{"formula": "amorphous indium gallium zinc oxide with an atomic ratio of In:Ga:Zn = 5:1:3", "case": "O atom (bonded to 2 In and 1 Ga; 3.84 Å from the defect) at interstitial H (charge -1; as a hydroxyl; nearest metals Ga at 2.4 Å, Ga at 2.5 Å, In at 2.6 Å, Zn at 3.0 Å and In at 3.1 Å)", "xc": "LAK on r2SCAN geometries", "remark": "such values missed their lab check; a learned potential made the glass; it may ionize in a larger cell; metals trap two of the electrons, and in HSE06 such forms are almost never as stable as charge +1; includes a lasting rearrangement of the glass", "electric quadrupole coupling constant C_Q of the O-17 nucleus [MHz]": 5.01}
{"formula": "L10 TiGa", "case": "r2SCAN structure", "xc": "r2SCAN with spin–orbit coupling", "ballistic-limit conductance per cross-sectional area, current crossing the (001) plane [×10¹⁵ S/m²]": 0.612, "ballistic-limit conductance per cross-sectional area, current crossing the (100) plane [×10¹⁵ S/m²]": 0.763, "ballistic-limit conductance per cross-sectional area, current crossing the (110) plane [×10¹⁵ S/m²]": 0.830, "ballistic-limit conductance per cross-sectional area, current crossing the (101) plane [×10¹⁵ S/m²]": 0.745, "ballistic-limit conductance per cross-sectional area, current crossing the (111) plane [×10¹⁵ S/m²]": 0.815}
{"formula": "asymmetric 46.4° grain boundary (12 -11 5)/(16 -3 -5) (Σ29) in fcc Ir", "xc": "DFT (r2SCAN)", "distance from the center of the largest interstitial hole to the nearest nucleus [Å]": 2.24}
{"formula": "gas-phase abstraction pathway from IrH(CO)₄ + OH to Ir(CO)₄ + H₂O", "xc": "transition-state theory with Eckart tunneling on ωB97M-V//ωB97X-D3(BJ)", "remark": "not checked against measurements; overstated, as the saddle lies below the reactants; strong spin-orbit coupling is left out", "common logarithm of the high-pressure limiting rate coefficient in cm³ molecule⁻¹ s⁻¹ at 100 °C": -11.2, "common logarithm of the high-pressure limiting rate coefficient in cm³ molecule⁻¹ s⁻¹ at 200 °C": -11.4, "common logarithm of the high-pressure limiting rate coefficient in cm³ molecule⁻¹ s⁻¹ at 300 °C": -11.4, "common logarithm of the high-pressure limiting rate coefficient in cm³ molecule⁻¹ s⁻¹ at 400 °C": -11.4}
{"formula": "methylated a-SiO₂ slab modeling SiOCH, bearing 2.8 Si-CH₃ groups and 1.4 OH groups per nm²", "case": "reaction O-H* + RuCp2 → O-Ru(C5H5)* + CpH (RuCp2 = bis(cyclopentadienyl)ruthenium) at a full inhibitor layer of (dimethylamino)trimethylsilane (bound by SiMe3(NMe2) + H* → SiC3H9* + C2H7N; 0.7 per nm²), 1.45 nm² cell, gas at 10 Pa", "xc": "transition-state theory on ωB97M-V//r2SCAN+rVV10", "remark": "not checked against measurements; one patch of a glass that a learned potential made; the slab may have a lower form; with estimated vibrations", "log10 of the site-normalized net reaction rate in s⁻¹ at 150 °C, with competing channels neglected": -26.1, "log10 of the site-normalized net reaction rate in s⁻¹ at 250 °C, with competing channels neglected": -21.1, "log10 of the site-normalized net reaction rate in s⁻¹ at 350 °C, with competing channels neglected": -17.8}
{"formula": "4H-SiC", "sg": "P63mc", "case": "B on Si's site next to interstitial H, 4H polytype, charge 0, C3v symmetry, local vibrational mode: the highest of 3, mainly a stretch of C-H", "xc": "DFT (r2SCAN)", "fraction of the mode's kinetic energy localized on the defect's H atom": 0.94, "fractional contribution to the mode kinetic energy from a C neighbour 1.09 Å away from the H of the defect": 0.06, "tilt of the defect H atom's oscillation direction away from the c-axis [deg]": 0}
{"formula": "[Zn(H₂O)₆]²⁺ complex in water", "case": "octahedral, singlet", "xc": "ωB97M-V/SMD//B3LYP-D4 with no outer waters", "WBI(Zn–OH₂)": 0.11}
{"formula": "aqueous GeH(SiH₃)F-SiH₃ + HF₂⁻ reaction (Ge–Si cleavage, SiGe cluster model)", "case": "3 further explicit waters, etchant at 1 mol/L, associative path", "xc": "ωB97M-V/SMD//B3LYP-D4", "remark": "this method missed its lab check; no saddle was found, so a constrained structure stands in for it", "ΔG(isolated reactants → transition state 2) for cleavage of the Ge–Si bond at 25 °C [kJ/mol]": 142.9}